First-principles data

We ran HSE06 on Cd1 Hg1 Se6 Zn4 (P3m1) and found that its m$_{e}$* is 0.11 mₑ.

When Cs2 Cu2 Te4 Zr1 (C222) (biaxial ε$_{∥}$ = -1.5%, (001) plane) is calculated with PET-OMat-S (machine-learned potential), the mean atomic volume is 33.9 A^3/atom.

When Co1 Ir2 W1 (I4/mmm) is calculated with HSE06, the mean atomic volume is 13.9 A^3/atom.

When Zn7Al3 (C2/m) is calculated with PET-OMat-S (machine-learned potential) (remark: without LO-TO splitting), the ω$_{max}$(Γ) is 259 cm^-1.

We ran PET-OMAD-S (machine-learned potential) on Au1 Bi3 In3 (I4mm) (remark: doubtful: it relaxed to a cell whose proportions differ from the given one's by over 8%) and found that its mean atomic volume is 26.2 A^3/atom.

When Hf1 Pt2 S8 V1 (P2/m) is calculated with vdW-DF-C09, the D(E) averaged from about 0.4 eV below to about 0.4 eV above E$_{F}$ is 0.415 states/eV per atom, the spin polarization P close to the Fermi level is 53.26 % and the maximum site-projected spin moment is 1.122 μB.

When W2MoGe2Si4 (Fmm2) is calculated with PBEsol, the mean atomic volume is 13.9 A^3/atom.

When Pd6Cu (C2/m) is calculated with HSE06, the ΔH$_{f}$ is -0.08 eV per atom.

We ran SevenNet-0 (machine-learned potential) on As3 In4 N1 (Pmm2) (biaxial ε$_{∥}$ = +1.5%, (001) plane) and found that its strain energy is 1.921 meV/atom and its avg. in-plane stress (+ = tension) is 0.768 GPa.

We ran r²SCAN+SOC on Co1 Ga2 Ir1 (P4/mmm) and found that its D(E) averaged from about 0.2 eV below to about 0.2 eV above E$_{F}$ is 0.299 states/eV per atom, its maximum site-projected spin moment is 0.802 μB and its max. abs. orbital moment on a single atom is 0.027 μB.

We ran SevenNet-0 (machine-learned potential) on Hg2 Mg1 S3 (Cc) and found that its ΔH$_{f}$ is -0.54 eV per atom.

We ran HSE06 on Al4 La1 Os1 (Pmma) ((010) in-plane biaxial strain of +2.4%, no out-of-plane cell relaxation) and found that its calculated energy gap is 0.00 eV.